| Crystal | Case | Functional | Remark | Result |
|---|---|---|---|---|
| substitutional Sb at a top-layer Ni site of the Ni-terminated δ-Ni2Si(100) surface | lattice constants ordered b < a < c | rev-vdW-DF2 | this method missed its lab check on pure metals; reference state: run without spin, though it may be magnetic | E_seg (vs. equivalent site 4.4 Å deep, negative when this site is preferred) -4.13 eV |
| Mo2N(001) slab (β phase, Mo/N termination) with PH adsorbed | - | rev-vdW-DF2 | the program warned about an electronic state | minimum adsorbate–surface P–Mo distance 2.52 Å; P–H bond distance in the adsorbate 1.43 Å |
| amorphous In-Ga-Zn oxide (In:Ga:Zn = 1:4:1) | O atom (bonded to 1 In, 1 Ga and 1 Zn; 3.07 Å from the defect) at an O vacancy holding one H (charge +1; as H on metal; the missing O was bonded to 3 Ga; nearest metals Ga at 1.8 Å, Ga at 2.0 Å, Ga at 2.1 Å, Ga at 2.8 Å and Ga at 3.4 Å) | HSE06 on r2SCAN geometries | such values missed their lab check; a learned potential made the glass | ¹⁷O QCC (C_Q) 5.29 MHz |
| 2H-AlN | defect pair of a carbon-on-nitrogen substitution and a boron-on-aluminum substitution (C_N–B_Al), most stable configuration of each charge state | DFT-HSE06 | not checked against measurements | relaxation volume at charge +2, Fermi level at the top of the valence band -0.6 Å3; Ω_rel for q = +2 with EF at the conduction-band minimum 13.4 Å3; strain derivative of the defect formation energy, dE_f/dε, for biaxial tension in the (001) plane, q = +2, EF at the VBM 287 meV/%; minimum ∂E_form/∂ε over orientations, uniaxial tension along [100] with lateral relaxation, charge state +2, Fermi level at Ev 70 meV/%; upper limit over orientations of the formation energy vs. tensile strain slope, uniaxial stress along [100], charge +2, Fermi energy at the valence band edge 166 meV/% |
| gas-phase reaction Te(NMe2)2 + NH3 → Te(NH2)(NMe2) + HNMe2 | - | PBE0-D3(BJ) | not checked against measurements | reaction enthalpy change, ΔH_rxn (298 K) 10.5 kJ/mol; reaction entropy at 298 K and 1 bar 28 J/(mol K) |
| conversion of [TiOF3(OH)]²⁻ and HF to [TiOF4]²⁻ and H2O in the aqueous phase | - | DLPNO-CCSD(T)/CBS//B3LYP-D4 plus ωB97M-V/SMD solvation with no outer waters | not checked against measurements, and ωB97M-V/SMD's mean absolute error on binding constants is 8.1 log units | log K at 25 °C 10.6 |
| gaseous WCl3Br2 | name: dibromotrichlorotungsten | ωB97M-V//ωB97X-D3(BJ) | - | ΔE for cation relaxation from the neutral equilibrium structure -0.14 eV; change in anion energy upon geometry optimization from the neutral structure -0.41 eV |
| O-vacancy defect with 2 added H near the interface of amorphous SiO2 on amorphous InGaZnO4, model 2 | 0.5 Å into the a-InGaZnO4 from interface 2 | DFT-HSE06 | one site in one model; the glass itself may hold the carrier; the passivant doesn't stay bonded at the defect; a nearby site is lower; a lower state of another sort isn't counted; includes a wider rearrangement of the stack; an unsure charge correction; this method missed its lab check | Fermi level above the amorphous InGaZnO4 VBM at which charge states +4 and +2 have equal formation energy 2.53 eV |